Relaxed structures from a DFT study of Cl on P's site in GaP (F-43m)

They can include metastable forms and reference structures, such as a clean host or a free molecule. Learned potentials proposed many of the starting structures, and made any amorphous part.

A periodic cell (ClGa108P107), relaxed in HSE06:
216
Lattice="0 0 16.3558 0 16.3559 0 -16.3559 0 0" pbc="T T T"
Ga -10.912 0.003 0.004
Ga -5.45 0.013 0.015
Ga -13.624 2.743 0.004
Ga -10.902 5.443 -0.001
Ga -0.004 5.452 0.004
Ga -10.92 10.927 -0.001
Ga -0.003 10.858 0.004
Ga -8.178 13.635 0
Ga -0.4 0.249 0.402
P -4.105 1.433 1.319
P -14.976 1.437 1.408
P -9.541 1.361 1.363
P -12.259 4.097 1.371
P -6.822 4.097 1.356
P -1.363 4.09 1.363
P -14.985 6.813 1.364
P -9.541 6.797 1.363
P -4.097 6.813 1.363
P -12.227 9.502 1.356
P -6.856 9.502 1.371
P -1.363 9.508 1.363
P -14.902 12.156 1.354
P -4.179 12.154 1.373
P -9.541 12.275 1.363
Cl -1.365 14.028 1.361
P -12.276 14.994 1.366
P -6.806 14.993 1.36
Ga -2.324 0.249 2.326
Ga -13.632 0.014 2.71
Ga -8.17 0.002 2.722
Ga -10.904 2.721 2.728
Ga -5.457 2.742 2.722
Ga -8.179 5.443 2.727
Ga -13.6 5.479 2.733
Ga -2.722 5.452 2.722
Ga -16.344 8.163 2.738
Ga -10.866 8.171 2.735
Ga -5.46 8.166 2.731
Ga -13.559 10.829 2.744
Ga -8.162 10.928 2.727
Ga -2.722 10.858 2.723
Ga -10.904 13.636 2.726
Ga -5.386 13.688 2.727
Ga -16.299 2.809 2.783
Ga -16.131 13.284 2.951
P -3.871 15.102 3.871
P -12.271 1.36 4.095
P -6.792 1.355 4.077
P -1.318 1.437 4.106
P -9.533 4.075 4.093
P -4.088 4.096 4.088
P -14.951 4.158 4.13
P -12.236 6.826 4.102
P -6.821 6.807 4.094
P -1.362 6.813 4.097
P -14.975 9.517 4.107
P -4.097 9.526 4.097
P -9.521 9.558 4.093
P -12.256 12.261 4.093
P -6.778 12.3 4.071
P -15.003 14.993 4.079
P -9.535 14.995 4.086
P -1.372 12.156 4.18
Ga -5.332 16.329 5.333
Ga -0.015 0.014 5.45
Ga -8.162 2.707 5.449
Ga -5.447 10.92 5.447
Ga -8.154 13.64 5.444
Ga -2.728 13.687 5.387
Ga -10.9 -0.001 5.45
Ga -13.621 2.734 5.461
Ga -2.722 2.743 5.457
Ga -10.889 5.443 5.459
Ga -5.454 5.447 5.454
Ga -16.349 5.479 5.482
Ga -13.608 8.168 5.473
Ga -8.172 8.183 5.454
Ga -2.73 8.165 5.46
Ga -16.338 10.829 5.523
Ga -10.888 10.91 5.463
Ga -13.623 13.624 5.459
P -14.987 1.36 6.81
P -9.535 1.356 6.814
P -4.077 1.355 6.793
P -12.255 4.086 6.827
P -6.814 4.081 6.814
P -1.355 4.097 6.822
P -14.98 6.826 6.846
P -9.534 6.817 6.817
P -4.094 6.807 6.821
P -12.256 9.55 6.826
P -6.81 9.552 6.81
P -14.988 12.261 6.825
P -9.526 12.281 6.814
P -4.071 12.299 6.779
P -12.266 14.992 6.816
P -6.757 15.014 6.756
P -1.36 14.994 6.805
P -1.37 9.502 6.855
Ga -13.632 -0.001 8.182
Ga -2.722 0.003 8.17
Ga -16.354 2.721 8.178
Ga -10.897 2.716 8.185
Ga -5.449 2.707 8.163
Ga -13.622 5.443 8.193
Ga -8.175 5.448 8.175
Ga -2.727 5.443 8.18
Ga -16.347 8.171 8.216
Ga -10.899 8.177 8.183
Ga -5.454 8.183 8.172
Ga -13.619 10.91 8.194
Ga -8.176 10.909 8.176
Ga -2.727 10.927 8.162
Ga -10.899 13.632 8.183
Ga -5.445 13.639 8.155
Ga 0 13.636 8.177
Ga -8.152 16.346 8.152
P -12.268 1.356 9.547
P -6.814 1.356 9.535
P -1.363 1.361 9.541
P -14.988 4.075 9.549
P -9.541 4.088 9.541
P -4.093 4.075 9.533
P -12.265 6.817 9.548
P -6.817 6.817 9.534
P -1.363 6.797 9.541
P -9.541 9.548 9.541
P -4.093 9.557 9.522
P -6.814 12.281 9.526
P -1.363 12.275 9.541
P -14.995 14.995 9.547
P -9.541 15.003 9.54
P -4.087 14.995 9.535
P -14.989 9.558 9.56
P -12.268 12.281 9.555
Ga -5.45 -0.001 10.9
Ga -0.004 0.002 10.912
Ga -13.633 2.707 10.919
Ga -8.185 2.716 10.897
Ga -2.728 2.722 10.905
Ga -10.906 5.448 10.907
Ga -5.459 5.442 10.889
Ga 0.001 5.443 10.902
Ga -13.628 8.183 10.91
Ga -8.183 8.177 10.899
Ga -2.735 8.17 10.866
Ga -10.906 10.909 10.906
Ga -5.463 10.91 10.888
Ga 0.001 10.928 10.92
Ga -13.637 13.64 10.927
Ga -8.184 13.632 10.898
Ga -2.726 13.635 10.904
Ga -10.93 16.346 10.93
P -4.102 6.824 12.237
P -1.355 9.502 12.226
P -15.004 1.355 12.289
P -9.547 1.356 12.268
P -4.095 1.36 12.271
P -12.268 4.081 12.268
P -6.827 4.086 12.255
P -1.37 4.097 12.26
P -14.988 6.807 12.261
P -9.548 6.817 12.265
P -6.826 9.549 12.256
P -12.272 9.552 12.272
P -15.011 12.3 12.304
P -9.555 12.281 12.267
P -4.094 12.261 12.256
P -12.325 15.014 12.325
P -6.817 14.993 12.264
P -1.366 14.993 12.276
Ga -8.182 -0.001 13.632
Ga -2.711 0.013 13.632
Ga -10.919 2.708 13.633
Ga -5.461 2.734 13.621
Ga -0.004 2.742 13.625
Ga -13.628 5.447 13.628
Ga -8.193 5.442 13.622
Ga -2.732 5.478 13.601
Ga -16.351 8.166 13.622
Ga -10.91 8.183 13.628
Ga -5.473 8.167 13.609
Ga -2.744 10.828 13.558
Ga -13.635 10.92 13.635
Ga -8.193 10.91 13.619
Ga -10.927 13.639 13.637
Ga -5.46 13.624 13.621
Ga 0.001 13.687 13.696
Ga -13.749 16.329 13.749
P -1.353 12.154 14.903
P -12.289 1.355 15.005
P -6.81 1.36 14.987
P -1.407 1.433 14.976
P -14.994 4.096 14.994
P -9.548 4.075 14.989
P -4.129 4.156 14.953
P -12.261 6.807 14.988
P -6.845 6.824 14.98
P -1.363 6.814 14.985
P -14.984 9.526 14.984
P -4.107 9.517 14.975
P -9.56 9.557 14.989
P -12.303 12.299 15.01
P -6.826 12.261 14.988
P -9.547 14.995 14.995
P -4.08 14.991 15.002
P -15.21 15.101 15.21
Ga -2.954 13.28 16.128
Ga -2.782 2.806 16.3
Ga -5.481 5.478 16.349
Ga -8.215 8.17 16.347
Ga -2.738 8.163 16.344
Ga -5.524 10.828 16.338
Ga -8.177 2.722 16.354
Ga -13.622 8.165 16.352
Ga -13.695 13.687 16.354

A periodic cell (ClGa108P107, charge +2), relaxed in HSE06:
216
Lattice="0 0 16.3558 0 16.3559 0 -16.3559 0 0" pbc="T T T"
Ga -5.456 0.005 -0.001
Ga -13.626 2.721 -0.001
Ga -10.899 5.448 -0.001
Ga -0.004 5.415 0.005
Ga -13.593 8.182 0.005
Ga -5.49 10.9 0.004
Ga -8.183 13.634 -0.001
Ga -2.722 13.668 0.004
P -14.973 6.795 1.337
P -4.109 12.287 1.335
P -14.989 1.363 1.363
P -9.541 1.363 1.363
P -4.093 1.363 1.363
P -12.261 4.083 1.359
P -6.821 4.083 1.367
P -1.363 4.069 1.363
P -9.541 6.811 1.363
P -4.108 6.795 1.39
P -12.247 9.54 1.363
P -6.834 9.541 1.363
Cl -1.358 9.535 1.369
P -14.973 12.286 1.39
P -9.541 12.271 1.363
P -12.261 14.999 1.367
P -6.821 14.999 1.358
P -1.363 15.012 1.363
Ga -13.626 0.004 2.728
Ga -8.182 0.004 2.73
Ga -2.732 0.012 2.732
Ga -16.349 2.714 2.733
Ga -10.9 2.722 2.73
Ga -5.456 2.721 2.728
Ga -13.606 5.428 2.739
Ga -8.182 5.448 2.728
Ga -2.721 5.415 2.722
Ga -10.892 8.171 2.733
Ga -5.489 8.182 2.721
Ga -13.593 10.899 2.722
Ga -8.19 10.91 2.732
Ga -10.899 13.633 2.728
Ga -5.475 13.653 2.738
Ga -0.004 13.667 2.721
Ga -16.177 7.999 2.905
Ga -2.91 11.087 2.909
P -12.265 1.362 4.091
P -6.816 1.363 4.09
P -1.363 1.363 4.093
P -14.991 4.084 4.091
P -9.54 4.087 4.091
P -4.092 4.085 4.092
P -12.262 6.813 4.091
P -6.818 6.812 4.092
P -1.389 6.795 4.109
P -9.541 9.541 4.093
P -4.108 9.514 4.109
P -14.973 9.567 4.109
P -12.263 12.27 4.092
P -6.819 12.268 4.09
P -1.336 12.286 4.109
P -14.99 14.996 4.092
P -9.541 14.994 4.09
P -4.09 14.997 4.09
Ga -16.354 0.004 5.456
Ga -10.903 0.001 5.455
Ga -5.458 0.004 5.458
Ga -13.624 2.721 5.458
Ga -8.179 2.725 5.455
Ga -2.727 2.721 5.456
Ga -16.343 5.428 5.475
Ga -10.899 5.446 5.458
Ga -5.454 5.449 5.455
Ga -13.606 8.165 5.475
Ga -8.182 8.176 5.456
Ga -2.721 8.182 5.489
Ga -10.899 10.905 5.456
Ga -5.475 10.916 5.475
Ga -0.004 10.899 5.489
Ga -13.627 13.632 5.455
Ga -8.182 13.635 5.458
Ga -2.738 13.653 5.475
P -14.991 1.362 6.816
P -9.541 1.363 6.816
P -4.09 1.363 6.816
P -12.265 4.087 6.817
P -6.815 4.089 6.815
P -1.367 4.083 6.821
P -14.991 6.813 6.82
P -9.54 6.813 6.816
P -4.092 6.811 6.819
P -12.261 9.545 6.821
P -6.821 9.536 6.821
P -1.363 9.54 6.834
P -14.989 12.27 6.819
P -9.541 12.268 6.816
P -4.09 12.268 6.819
P -12.267 14.993 6.815
P -6.816 14.994 6.816
P -1.358 14.999 6.821
Ga -13.627 0.001 8.179
Ga -8.18 0.002 8.18
Ga -2.729 0.004 8.182
Ga -16.352 2.722 8.182
Ga -10.902 2.724 8.18
Ga -5.455 2.725 8.179
Ga -13.624 5.446 8.183
Ga -8.179 5.449 8.179
Ga -2.727 5.448 8.182
Ga -16.349 8.171 8.19
Ga -10.9 8.174 8.182
Ga -5.456 8.176 8.182
Ga -13.626 10.905 8.182
Ga -8.182 10.907 8.182
Ga -2.732 10.91 8.189
Ga -10.903 13.633 8.179
Ga -5.458 13.636 8.182
Ga 0.002 13.633 8.182
P -12.266 1.363 9.541
P -6.816 1.363 9.541
P -1.363 1.363 9.541
P -14.991 4.087 9.541
P -9.541 4.088 9.541
P -4.09 4.088 9.541
P -12.265 6.813 9.541
P -6.816 6.813 9.541
P -1.363 6.811 9.541
P -14.989 9.541 9.541
P -9.541 9.541 9.541
P -4.093 9.541 9.541
P -12.265 12.268 9.541
P -6.817 12.269 9.541
P -1.363 12.271 9.541
P -14.991 14.994 9.541
P -9.541 14.994 9.541
P -4.091 14.995 9.541
Ga -16.352 0.004 10.9
Ga -10.902 0.002 10.902
Ga -5.455 0.001 10.903
Ga -13.627 2.725 10.903
Ga -8.18 2.724 10.902
Ga -2.729 2.722 10.9
Ga -16.354 5.448 10.9
Ga -10.903 5.449 10.903
Ga -5.458 5.446 10.9
Ga -13.626 8.176 10.9
Ga -8.182 8.174 10.9
Ga -2.732 8.171 10.892
Ga -16.349 10.91 10.892
Ga -10.9 10.907 10.9
Ga -5.456 10.905 10.899
Ga -13.624 13.635 10.9
Ga -8.179 13.633 10.903
Ga -2.727 13.634 10.899
P -1.363 9.541 12.248
P -14.991 1.363 12.266
P -9.541 1.363 12.266
P -4.091 1.363 12.265
P -12.267 4.089 12.267
P -6.816 4.088 12.265
P -1.358 4.083 12.261
P -14.99 6.812 12.263
P -9.541 6.813 12.266
P -4.09 6.814 12.263
P -12.261 9.536 12.261
P -6.821 9.546 12.261
P -14.992 12.268 12.263
P -9.541 12.269 12.265
P -4.093 12.271 12.263
P -12.266 14.994 12.265
P -6.816 14.994 12.266
P -1.368 14.999 12.261
Ga -13.624 0.004 13.624
Ga -8.179 0.001 13.627
Ga -2.727 0.005 13.626
Ga -10.903 2.725 13.627
Ga -5.458 2.722 13.624
Ga 0.002 2.721 13.626
Ga -13.627 5.449 13.627
Ga -8.182 5.446 13.624
Ga -2.738 5.428 13.606
Ga -10.899 8.176 13.626
Ga -5.475 8.166 13.606
Ga -0.004 8.182 13.593
Ga -13.606 10.916 13.606
Ga -8.183 10.905 13.626
Ga -2.722 10.9 13.592
Ga -10.9 13.636 13.624
Ga -5.455 13.633 13.627
Ga -16.344 13.653 13.606
P -12.265 1.363 14.991
P -6.817 1.363 14.991
P -1.363 1.363 14.989
P -14.989 4.085 14.99
P -9.541 4.088 14.991
P -4.09 4.085 14.991
P -12.263 6.811 14.99
P -6.819 6.814 14.991
P -1.336 6.795 14.973
P -14.973 9.514 14.973
P -9.541 9.541 14.989
P -4.109 9.569 14.973
P -12.263 12.268 14.991
P -6.819 12.271 14.989
P -1.391 12.287 14.973
P -14.992 14.997 14.991
P -9.541 14.995 14.991
P -4.093 14.997 14.989
Ga -2.91 7.994 16.172
Ga -16.172 11.088 16.171
Ga -16.349 0.012 16.349
Ga -2.732 2.714 16.35
Ga -5.475 5.428 16.344
Ga -8.19 8.171 16.349
Ga -10.892 10.91 16.35
Ga -13.606 13.653 16.344
Ga -10.9 0.004 16.353
Ga -8.182 2.722 16.353

A periodic cell (ClGa108P107, charge +2), relaxed in HSE06:
216
Lattice="0 0 16.3558 0 16.3559 0 -16.3559 0 0" pbc="T T T"
Ga -8.183 2.73 -0.001
Ga -2.722 2.763 0.004
Ga -5.456 5.457 -0.001
Ga -13.626 8.173 -0.001
Ga -10.899 10.9 -0.001
Ga -0.004 10.867 0.005
Ga -13.593 13.634 0.005
Ga -5.49 16.352 0.004
P -4.109 1.383 1.335
P -14.973 12.247 1.337
P -14.973 1.382 1.39
P -9.541 1.366 1.363
P -12.261 4.095 1.367
P -6.821 4.095 1.358
P -1.363 4.108 1.363
P -14.989 6.815 1.363
P -9.541 6.815 1.363
P -4.093 6.815 1.363
P -12.261 9.535 1.359
P -6.821 9.535 1.367
P -1.363 9.521 1.363
P -4.108 12.247 1.39
P -9.541 12.263 1.363
P -12.247 14.992 1.363
P -6.834 14.993 1.363
Cl -1.357 14.987 1.369
Ga -8.19 0.006 2.732
Ga -10.899 2.729 2.728
Ga -5.475 2.749 2.738
Ga -0.004 2.763 2.721
Ga -13.626 5.456 2.728
Ga -8.182 5.455 2.73
Ga -2.732 5.464 2.732
Ga -16.349 8.166 2.733
Ga -10.9 8.174 2.73
Ga -5.455 8.173 2.728
Ga -13.606 10.88 2.739
Ga -8.182 10.9 2.728
Ga -2.721 10.867 2.722
Ga -10.892 13.623 2.733
Ga -5.489 13.634 2.721
Ga -13.593 16.351 2.722
Ga -2.91 0.184 2.909
Ga -16.177 13.451 2.905
P -12.263 1.366 4.092
P -6.819 1.364 4.09
P -1.336 1.382 4.109
P -14.989 4.092 4.092
P -9.541 4.09 4.09
P -4.09 4.093 4.09
P -12.265 6.814 4.091
P -6.816 6.815 4.09
P -1.363 6.815 4.093
P -14.991 9.536 4.091
P -9.54 9.539 4.091
P -4.092 9.537 4.092
P -1.389 12.247 4.109
P -12.262 12.265 4.091
P -6.818 12.263 4.092
P -14.973 15.019 4.109
P -9.541 14.993 4.093
P -4.108 14.966 4.109
Ga -10.899 0.001 5.456
Ga -5.475 0.012 5.475
Ga -13.627 2.728 5.455
Ga -8.182 2.731 5.458
Ga -2.738 2.749 5.475
Ga -16.354 5.456 5.456
Ga -10.903 5.453 5.455
Ga -5.457 5.456 5.458
Ga -13.624 8.173 5.458
Ga -8.179 8.177 5.455
Ga -2.727 8.173 5.456
Ga -16.343 10.88 5.475
Ga -10.899 10.897 5.458
Ga -5.454 10.901 5.455
Ga -13.606 13.617 5.475
Ga -8.182 13.628 5.456
Ga -2.721 13.634 5.489
Ga -0.004 16.351 5.489
P -14.989 1.366 6.819
P -9.541 1.364 6.816
P -4.09 1.364 6.819
P -12.267 4.089 6.815
P -6.816 4.09 6.816
P -1.358 4.095 6.821
P -14.991 6.814 6.816
P -9.541 6.815 6.816
P -4.09 6.815 6.816
P -12.265 9.539 6.817
P -6.815 9.541 6.815
P -1.367 9.535 6.821
P -14.991 12.265 6.82
P -9.54 12.265 6.816
P -4.092 12.263 6.819
P -12.261 14.996 6.821
P -6.821 14.988 6.821
P -1.363 14.992 6.834
Ga -13.626 0.001 8.182
Ga -8.182 0.003 8.182
Ga -2.732 0.006 8.189
Ga -16.354 2.729 8.182
Ga -10.903 2.729 8.179
Ga -5.458 2.732 8.182
Ga -13.627 5.452 8.179
Ga -8.18 5.453 8.18
Ga -2.729 5.456 8.182
Ga -16.352 8.174 8.182
Ga -10.902 8.176 8.18
Ga -5.455 8.177 8.179
Ga -13.624 10.897 8.183
Ga -8.179 10.901 8.179
Ga -2.727 10.9 8.182
Ga -16.349 13.623 8.19
Ga -10.9 13.626 8.182
Ga -5.455 13.628 8.182
P -12.265 1.364 9.541
P -6.817 1.365 9.541
P -1.363 1.366 9.541
P -14.991 4.09 9.541
P -9.541 4.09 9.541
P -4.091 4.091 9.541
P -12.266 6.815 9.541
P -6.816 6.815 9.541
P -1.363 6.815 9.541
P -14.991 9.539 9.541
P -9.541 9.54 9.541
P -4.09 9.539 9.541
P -12.265 12.265 9.541
P -6.816 12.265 9.541
P -1.363 12.263 9.541
P -14.989 14.993 9.541
P -9.541 14.993 9.541
P -4.093 14.993 9.541
Ga -16.349 0.006 10.892
Ga -10.9 0.003 10.9
Ga -5.456 0.001 10.899
Ga -13.624 2.731 10.9
Ga -8.179 2.729 10.903
Ga -2.727 2.73 10.899
Ga -16.352 5.455 10.9
Ga -10.902 5.453 10.902
Ga -5.455 5.453 10.903
Ga -13.627 8.177 10.903
Ga -8.18 8.176 10.902
Ga -2.729 8.174 10.9
Ga -16.354 10.9 10.9
Ga -10.903 10.901 10.903
Ga -5.457 10.898 10.9
Ga -13.626 13.628 10.9
Ga -8.182 13.626 10.9
Ga -2.732 13.623 10.892
P -1.363 14.993 12.248
P -14.992 1.364 12.263
P -9.541 1.365 12.265
P -4.093 1.367 12.262
P -12.266 4.09 12.265
P -6.816 4.09 12.266
P -1.368 4.095 12.261
P -14.991 6.815 12.266
P -9.541 6.815 12.266
P -4.091 6.815 12.265
P -12.267 9.54 12.267
P -6.816 9.539 12.265
P -1.358 9.535 12.261
P -14.989 12.263 12.263
P -9.541 12.265 12.266
P -4.09 12.266 12.263
P -12.261 14.988 12.261
P -6.821 14.997 12.261
Ga -13.606 0.012 13.606
Ga -8.183 0.001 13.626
Ga -16.344 2.749 13.606
Ga -10.9 2.732 13.624
Ga -5.455 2.729 13.626
Ga -13.624 5.456 13.624
Ga -8.179 5.453 13.627
Ga -2.727 5.457 13.626
Ga -16.354 8.173 13.626
Ga -10.903 8.177 13.627
Ga -5.458 8.174 13.624
Ga -13.627 10.901 13.627
Ga -8.182 10.898 13.624
Ga -2.738 10.88 13.606
Ga -10.899 13.628 13.626
Ga -5.475 13.618 13.606
Ga -0.004 13.634 13.593
Ga -2.722 16.352 13.592
P -12.263 1.364 14.991
P -6.819 1.367 14.989
P -1.391 1.383 14.973
P -14.992 4.093 14.991
P -9.541 4.091 14.991
P -4.093 4.093 14.989
P -12.265 6.815 14.991
P -6.817 6.815 14.991
P -1.363 6.815 14.989
P -14.989 9.537 14.99
P -9.541 9.539 14.991
P -4.09 9.537 14.991
P -1.336 12.247 14.973
P -12.263 12.263 14.99
P -6.819 12.266 14.991
P -14.973 14.966 14.973
P -9.541 14.993 14.989
P -4.109 15.021 14.973
Ga -16.172 0.184 16.172
Ga -2.91 13.446 16.172
Ga -10.892 0.006 16.35
Ga -13.606 2.749 16.344
Ga -16.349 5.463 16.35
Ga -2.732 8.166 16.35
Ga -5.475 10.88 16.344
Ga -8.19 13.623 16.35
Ga -10.9 5.456 16.353
Ga -8.182 8.174 16.353

A periodic cell (ClGa108P107, charge +1, net moment 1 μB), relaxed in HSE06:
216
Lattice="0 0 16.3558 0 16.3559 0 -16.3559 0 0" pbc="T T T"
Ga -2.723 2.744 0.002
Ga -10.899 5.452 -0.001
Ga -8.182 8.169 -0.001
Ga -0.003 10.875 0
Ga -13.605 13.629 0
Ga -5.474 16.349 0.002
P -4.107 1.377 1.345
P -14.974 12.244 1.342
P -14.972 1.379 1.381
P -9.541 1.361 1.362
P -12.259 4.094 1.365
P -6.822 4.092 1.359
P -1.363 4.097 1.362
P -14.991 6.811 1.362
P -9.541 6.811 1.363
P -4.091 6.811 1.362
P -12.261 9.53 1.357
P -6.824 9.528 1.365
P -1.363 9.524 1.362
P -4.109 12.242 1.381
P -9.541 12.26 1.362
P -12.254 14.989 1.362
P -6.827 14.989 1.362
Cl -1.339 14.964 1.385
Ga -8.185 0.001 2.73
Ga -10.9 2.726 2.726
Ga -5.468 2.738 2.733
Ga -0.002 2.745 2.723
Ga -13.626 5.452 2.726
Ga -8.182 5.452 2.728
Ga -2.731 5.455 2.73
Ga -16.351 8.166 2.73
Ga -10.901 8.171 2.727
Ga -5.456 8.17 2.726
Ga -13.612 10.882 2.733
Ga -8.182 10.896 2.726
Ga -2.725 10.875 2.722
Ga -10.896 13.621 2.73
Ga -5.475 13.628 2.723
Ga -13.605 16.35 2.722
Ga -2.897 0.166 2.903
Ga -16.19 13.46 2.891
P -12.264 1.362 4.09
P -6.817 1.359 4.089
P -1.344 1.379 4.11
P -14.991 4.088 4.09
P -9.541 4.086 4.09
P -4.089 4.086 4.089
P -12.266 6.811 4.09
P -6.816 6.81 4.09
P -1.363 6.811 4.09
P -14.992 9.535 4.089
P -9.541 9.536 4.09
P -4.092 9.533 4.09
P -1.383 12.244 4.107
P -12.265 12.262 4.089
P -6.818 12.261 4.09
P -14.975 15.009 4.106
P -9.541 14.989 4.09
P -4.11 14.97 4.11
Ga -5.47 0.002 5.469
Ga -13.629 2.723 5.452
Ga -8.18 2.724 5.454
Ga -2.732 2.74 5.469
Ga -10.903 5.448 5.453
Ga -5.455 5.45 5.454
Ga 0.001 5.452 5.455
Ga -13.626 8.171 5.455
Ga -8.179 8.173 5.453
Ga -2.728 8.17 5.454
Ga -16.348 10.882 5.469
Ga -10.901 10.896 5.455
Ga -5.453 10.899 5.452
Ga -13.613 13.618 5.468
Ga -8.182 13.624 5.455
Ga -2.725 13.629 5.476
Ga -10.9 16.353 5.454
Ga -0.003 16.35 5.476
P -14.991 1.362 6.817
P -9.541 1.36 6.816
P -4.089 1.359 6.815
P -12.267 4.085 6.814
P -6.816 4.085 6.815
P -1.36 4.094 6.823
P -14.992 6.811 6.815
P -9.541 6.811 6.815
P -4.09 6.81 6.816
P -12.266 9.536 6.815
P -6.815 9.537 6.814
P -1.368 9.531 6.82
P -14.992 12.262 6.816
P -9.541 12.261 6.815
P -4.092 12.261 6.817
P -12.261 14.994 6.82
P -6.824 14.986 6.823
P -1.363 14.989 6.827
Ga -2.731 0.001 8.184
Ga -10.903 2.724 8.178
Ga -5.455 2.725 8.179
Ga 0.001 2.726 8.181
Ga -13.628 5.448 8.178
Ga -8.179 5.449 8.178
Ga -2.727 5.452 8.182
Ga -16.354 8.171 8.18
Ga -10.903 8.173 8.178
Ga -5.454 8.173 8.178
Ga -13.626 10.896 8.18
Ga -8.179 10.898 8.178
Ga -2.728 10.897 8.181
Ga -16.351 13.621 8.185
Ga -10.901 13.624 8.18
Ga -5.456 13.625 8.181
Ga -13.627 16.354 8.181
Ga -8.182 16.352 8.182
P -12.265 1.36 9.54
P -6.816 1.36 9.54
P -1.363 1.361 9.54
P -14.991 4.086 9.54
P -9.541 4.085 9.54
P -4.091 4.086 9.54
P -12.266 6.811 9.54
P -6.816 6.811 9.54
P -1.362 6.811 9.54
P -14.992 9.536 9.54
P -9.541 9.536 9.54
P -4.09 9.535 9.541
P -12.266 12.261 9.54
P -6.816 12.261 9.54
P -1.363 12.26 9.54
P -14.991 14.989 9.54
P -9.541 14.988 9.54
P -4.091 14.989 9.54
Ga -16.351 0.001 10.896
Ga -13.627 2.725 10.901
Ga -8.178 2.724 10.903
Ga -2.727 2.725 10.9
Ga -10.903 5.449 10.902
Ga -5.454 5.448 10.903
Ga -16.353 5.452 10.899
Ga -13.628 8.173 10.903
Ga -8.179 8.173 10.902
Ga -2.727 8.169 10.899
Ga -10.903 10.898 10.903
Ga -5.455 10.896 10.901
Ga 0.001 10.896 10.899
Ga -13.626 13.625 10.899
Ga -8.182 13.623 10.899
Ga -2.731 13.621 10.896
Ga -10.899 16.352 10.899
Ga -5.455 16.353 10.9
P -14.992 1.359 12.265
P -9.541 1.36 12.265
P -4.091 1.361 12.264
P -12.266 4.086 12.265
P -6.815 4.085 12.266
P -1.366 4.092 12.259
P -14.991 6.81 12.265
P -9.541 6.811 12.265
P -4.091 6.811 12.265
P -12.267 9.537 12.266
P -6.816 9.536 12.265
P -1.36 9.528 12.257
P -14.991 12.261 12.263
P -9.541 12.261 12.265
P -4.089 12.262 12.265
P -12.259 14.986 12.257
P -6.822 14.992 12.259
P -1.363 14.989 12.254
Ga -13.612 0.002 13.611
Ga -16.348 2.738 13.613
Ga -10.902 2.725 13.626
Ga -5.453 2.723 13.628
Ga -13.627 5.45 13.626
Ga -8.178 5.448 13.627
Ga -2.727 5.451 13.626
Ga -10.903 8.173 13.627
Ga -5.455 8.172 13.626
Ga 0.001 8.17 13.625
Ga -13.629 10.899 13.628
Ga -8.18 10.896 13.626
Ga -2.732 10.882 13.611
Ga -10.9 13.625 13.625
Ga -5.468 13.618 13.613
Ga -0.002 13.628 13.606
Ga -2.723 16.349 13.607
Ga -8.181 16.353 13.626
P -12.266 1.359 14.991
P -6.817 1.361 14.99
P -1.381 1.377 14.974
P -14.992 4.086 14.992
P -9.541 4.086 14.99
P -4.091 4.087 14.99
P -12.265 6.81 14.991
P -6.816 6.811 14.99
P -1.363 6.811 14.989
P -14.991 9.533 14.989
P -9.541 9.535 14.991
P -4.089 9.536 14.991
P -1.344 12.241 14.972
P -12.264 12.261 14.989
P -6.817 12.262 14.992
P -14.972 14.97 14.972
P -9.541 14.989 14.989
P -4.107 15.006 14.974
Ga -16.179 0.166 16.185
Ga -2.895 13.449 16.186
Ga -10.897 0.001 16.35
Ga -13.612 2.74 16.349
Ga -2.731 8.166 16.35
Ga -5.47 10.882 16.349
Ga -8.181 2.725 16.354
Ga -16.351 5.455 16.35
Ga -5.455 5.451 16.354
Ga -13.627 8.17 16.353
Ga -10.9 10.897 16.353
Ga -8.185 13.621 16.35
